1. strontium lanthanum tantalum arsenide (Sr$_2$LaTaAs$_4$) in C2/m, uniaxially strained by +1% along [010], zero transverse strain: DFT-PBE density of electronic states g(E) within roughly 0.2 eV on either side of the Fermi level 0.207 states/eV per atom, strain energy 0.820 meV/atom, stress along the uniaxial loading direction (positive for tension) 1.038 GPa
2. molybdenum nitride (Mo$_2$N) in R-3m, -0.75% (0001) biaxial strain: PW91 density of electronic states g(E) within roughly 0.2 eV on either side of the Fermi level 0.573 states/eV per atom, average v$_F$ 3.992 10⁵ m/s
3. CdSiSeTe2, sheet, +1% uniaxial strain in its plane, at right angles to a shortest lattice vector: PBE+SOC (remark: doubtful) density of electronic states g(E) within roughly 0.2 eV on either side of the Fermi level 0.388 states/eV per atom
4. anti-NiAs-type NbN: DFT-PBEsol density of electronic states g(E) within roughly 0.2 eV on either side of the Fermi level 0.201 states/eV per atom
5. ordered Sn$_{0.25}$Ge$_{0.75}$ in P3m1, +1.6% (0001) biaxial strain: DFT-PBEsol density of electronic states g(E) within roughly 0.2 eV on either side of the Fermi level 0.089 states/eV per atom, strain energy 5.304 meV/atom, average of the two in-plane principal stresses (tension taken as positive) 2.099 GPa
6. titanium sulfide (TiS$_2$) in P-3m1, -2.4% (0001) biaxial strain: GFN1-xTB (tight binding) (remark: doubtful: it relaxed to a cell whose proportions differ from the given one's by over 8%) density of electronic states g(E) within roughly 0.2 eV on either side of the Fermi level 0.283 states/eV per atom, average v$_F$ 1.076 10⁵ m/s, strain energy 7.714 meV/atom, average of the two in-plane principal stresses (tension taken as positive) -3.287 GPa
7. niobium sulfide (NbS$_2$), two-dimensional (2D) nanosheet: DFT-PBE density of electronic states g(E) within roughly 0.2 eV on either side of the Fermi level 0.621 states/eV per atom
8. HfTa2C3 in Immm, -1.5% biaxial strain in the (001) plane, other dimensions held: DFT (LDA) density of electronic states g(E) within roughly 0.2 eV on either side of the Fermi level 0.270 states/eV per atom, strain energy 14.07 meV/atom, average of the two in-plane principal stresses (tension taken as positive) -13.08 GPa